Compound  Symmetry  Case  Theory  D(E) averaged from about 0.4 eV below to about 0.4 eV above EF [states/eV per atom]
C15 CaAl2  Fd-3m  neutral C interstitial, 24-atom cell  rSCAN  0.394